Simulation summary

ordered Mg0.6Hg0.4Se (space group R3m), on the lattice of Cd3Hg2Se5 / GGA-PBEsol (remark: without LO-TO splitting) / ω_max(Γ): 289 1/cm
NbInO2 (space group R-3m) / GGA-PBEsol / E_f: -1.8 eV atom⁻¹
Pd3Si2 (space group R-3m) / HSE / volume per atom: 14 Å3/atom
Ag4Al (space group Immm) / optPBE-vdW / DOS within ~0.2 eV of E_F: 0.264 states/eV per atom